{"compound": "rhombohedral AsInTeZn", "space_group": "R3m, No. 160", "method": "PET-OMat-S (machine-learned potential)", "bulk modulus [GPa]": 44}